DFT results

InGaZnO4 (amorphous), In atom (bonded to 6 O; 3.91 Å from the defect) (the higher in coupling of 2 such) at an O vacancy holding one H (charge -1; as H on metal; the missing O was bonded to 2 In and 2 Zn; nearest metals In at 2.0 Å, Zn at 2.0 Å, In at 2.5 Å, Zn at 2.8 Å and Ga at 3.6 Å) / DFT (r2SCAN) (remark: such values missed their lab check, which had only other elements; a learned potential made the glass; it may ionize in a larger cell; metals trap two of the electrons, and in HSE06 such forms are almost never as stable as charge +1) / ¹¹⁵In C_Q: 309 MHz / asymmetry parameter of the nuclear quadrupole interaction: 0.14